DFT results

first intermediate in the aqueous oxidation of the Si-Si bond of Si(SiH3)F2-SiH3 (a cluster model of silicon) by HO2⁻, 1 further explicit water, etchant at 1 mol/L, multistep oxidation; at this point: adduct | ωB97M-V/SMD//B3LYP-D4 | Wiberg bond order (WBO) of the silicon–silicon bond to the leaving group: 0.93 | IAO charge on the central Si atom: 1.15 e | IAO partial charge of the leaving silicon atom: 0.34 e | WBI(Si–O, new bond): 0.27
first saddle point on the aqueous pathway for Si-Si bond cleavage in Si(SiH3)(OH)2-SiH3 (Si cluster model) by HF2⁻, 2 further explicit waters, etchant at 1 mol/L, associative path; at this point: Si-F forms and 2 H transfers | ωB97M-V/SMD//B3LYP-D4 | Wiberg bond order (WBO) of the silicon–silicon bond to the leaving group: 0.93 | IAO charge on the central Si atom: 1.10 e | IAO partial charge of the leaving silicon atom: 0.34 e | Wiberg bond order (WBO) of the forming silicon–fluorine bond: 0.12
second transition state in the aqueous cleavage of the Si-Si bond of SiH2F-SiH3 (a cluster model of silicon) by HF with H3O⁺, 3 further explicit waters, etchant at 1 mol/L, its parts already together, associative path; at this point: Si-Si breaks and H transfer | ωB97M-V/SMD//B3LYP-D4 | Wiberg bond order (WBO) of the silicon–silicon bond to the leaving group: 0.44 | IAO charge on the central Si atom: 1.32 e | IAO partial charge of the leaving silicon atom: -0.08 e
second intermediate in the aqueous cleavage of the Si-Si bond of SiH3-SiH3 (a cluster model of silicon) by F⁻, 1 further explicit water, etchant at 1 mol/L, associative path; at this point: with the bond broken and a new group on the center | ωB97M-V/SMD//B3LYP-D4 | Wiberg bond order (WBO) of the silicon–silicon bond to the leaving group: 0.06 | IAO charge on the central Si atom: 1.05 e | IAO partial charge of the leaving silicon atom: -0.24 e | WBI(Si–F, new bond): 0.56
Int2 of Si-Si bond breaking in SiH(SiH3)2-SiH3 by F⁻ in aqueous solution (cluster model of silicon), 3 further explicit waters, etchant at 1 mol/L, associative path; at this point: with the bond broken and a new group on the center | ωB97M-V/SMD//B3LYP-D4 | Wiberg bond order (WBO) of the silicon–silicon bond to the leaving group: 0.07 | IAO charge on the central Si atom: 0.66 e | IAO partial charge of the leaving silicon atom: -0.21 e | WBI(Si–F, new bond): 0.53
second transition state in the aqueous cleavage of the Si-Si bond of SiF2-Si on an edge of a ten-atom cage cut from silicon and capped with H, as on a (100) face (a cluster model of silicon) by water (helped by H3PO4), 3 further explicit waters, etchant at 1 mol/L, associative path; at this point: Si-Si breaks and 2 H transfers | ωB97M-V/SMD//B3LYP-D4 | Wiberg bond order (WBO) of the silicon–silicon bond to the leaving group: 0.11 | IAO charge on the central Si atom: 1.59 e | IAO partial charge of the leaving silicon atom: -0.43 e
first transition state in the aqueous oxidation of the Si-Si bond of SiF3-Si(SiH3)2GeH3 (a cluster model of SiGe) by H2O2, 3 further explicit waters, etchant at 1 mol/L, multistep oxidation; at this point: Si-O forms and H transfer | ωB97M-V/SMD//B3LYP-D4 | Wiberg bond order (WBO) of the silicon–silicon bond to the leaving group: 0.86 | IAO charge on the central Si atom: 1.67 e | IAO partial charge of the leaving silicon atom: -0.23 e | Wiberg bond order (WBO) of the forming silicon–oxygen bond: 0.41
the first transition state in the aqueous cleavage of the Si-Si bond of Si(NH2)3-SiH3 (a cluster model of silicon-rich nitride) by F⁻, 3 further explicit waters, etchant at 1 mol/L, associative path; at this point: Si-F forms | ωB97M-V/SMD//B3LYP-D4 | Wiberg bond order (WBO) of the silicon–silicon bond to the leaving group: 0.90 | IAO charge on the central Si atom: 1.39 e | IAO partial charge of the leaving silicon atom: 0.31 e | Wiberg bond order (WBO) of the forming silicon–fluorine bond: 0.15
first transition state in the aqueous cleavage of the Si-Si bond of SiH(OSiH3)2-SiH3 (a cluster model of silicon's native oxide) by HF with H3O⁺, 3 further explicit waters, etchant at 1 mol/L, its parts already together, associative path; at this point: Si-F forms and 2 H transfers | ωB97M-V/SMD//B3LYP-D4 | Wiberg bond order (WBO) of the silicon–silicon bond to the leaving group: 0.94 | IAO charge on the central Si atom: 1.20 e | IAO partial charge of the leaving silicon atom: 0.35 e | Wiberg bond order (WBO) of the forming silicon–fluorine bond: 0.24
first saddle point on the aqueous pathway for Si-Si bond cleavage in Si(OH)3-SiH(SiH3)2 (Si cluster model) by HF2⁻, 3 further explicit waters, etchant at 1 mol/L, associative path; at this point: Si-F forms | ωB97M-V/SMD//B3LYP-D4 | Wiberg bond order (WBO) of the silicon–silicon bond to the leaving group: 0.88 | IAO charge on the central Si atom: 1.56 e | IAO partial charge of the leaving silicon atom: -0.06 e | Wiberg bond order (WBO) of the forming silicon–fluorine bond: 0.16
first intermediate in the aqueous oxidation of the Si-Si bond of SiF3-SiH2SiH3 (a cluster model of silicon) by H2O2, 3 further explicit waters, etchant at 1 mol/L, multistep oxidation; at this point: adduct | ωB97M-V/SMD//B3LYP-D4 | Wiberg bond order (WBO) of the silicon–silicon bond to the leaving group: 0.91 | IAO charge on the central Si atom: 1.64 e | IAO partial charge of the leaving silicon atom: 0.13 e | WBI(Si–O, new bond): 0.31